How well do first-principles methods describe Ca2Bi2O5 (P-1)?

Density
- measured: 6.468 g/cm³ (from XRD lattice parameters)
- calculated, DFT (r2SCAN): 6.43 g/cm³
- calculated, r2SCAN+rVV10: 6.59 g/cm³
- calculated, hybrid DFT (HSE06): 6.32 g/cm³